When Cd4S2SeTe (#160) (uniaxially strained by +1.5% along [1-100]) is calculated with Stillinger-Weber (force field), the lowest optical phonon at the zone centre (negative if imaginary) is 47.06 cm⁻¹.

We ran PET-OMAD-S (machine-learned potential) on HfTa2W3 (#35) and found that its lowest optical phonon at the zone centre (negative if imaginary) is 28.94 cm⁻¹.

When Mg3ScS4 (Cmmm) is calculated with PET-OMat-S (machine-learned potential), the volume is 17.9 Å³/atom.

When CaLi2Na2P2 (#166) (uniaxially strained by -1.6% along [1-100]) is calculated with DFT-PBEsol (remark: without LO-TO splitting), the top optical phonon is 430 cm-1.

We ran SevenNet-l3i5 (machine-learned potential) on CuLaMgZn (#216) and found that its bulk modulus is 60 GPa.

When α-sodium disulfide (#189) is calculated with PBEsol+D3 (remark: doubtful: it includes the strain energy of another functional's geometry), the energy of formation is -0.94 eV/atom. In experiments on it, the formation enthalpy is -94.9 kcal/mol for Na2S2 (298 K).

When BSi2P (I-42d) (at 8 GPa) is calculated with AM05, the lowest optical phonon at the zone centre (negative if imaginary) is 183.3 cm⁻¹.

We ran DFT (r2SCAN) on CaPb2Br6 (C2/m) (remark: doubtful: it includes the strain energy of another functional's geometry) and found that its energy of formation is -1.60 eV/atom.

We ran DFT (r2SCAN) on Ag4Ba3Se6Sr (#8) and found that its volume is 27.9 Å³/atom.

We ran DFT-PBEsol on magnesium germanium phosphide (MgGeP2) (#115) (-1.5% strain along the [100] axis, no transverse cell relaxation) and found that its lowest optical phonon at the zone centre (negative if imaginary) is 84.67 cm⁻¹.

When InPO2S2 (P1) is calculated with DFT (r2SCAN), the hole mass (harmonic mean over directions) is 1.290 m_e.

We ran hybrid DFT (HSE06) on S5Se3Sn3Ti (#160) and found that its mean electron mass is 0.47 m_e.

We ran r2SCAN+SOC on Br6InKSr2 (#146) and found that its hole mass (harmonic mean over directions) is 5.619 m_e.

We ran TASK on CsClF6 (R-3) (remark: doubtful) and found that its mean electron mass is 5.02 m_e.

We ran DFT (LDA) on Ca2MgSe3 (Cc) (remark: doubtful: it includes the strain energy of another functional's geometry) and found that its energy of mixing from MgSe and CaSe in the F-43m structure is 14.77 meV/atom.

When As2Mg2Sr (#164) is calculated with hybrid DFT (HSE06), the calculated smallest direct gap is 2.345 eV.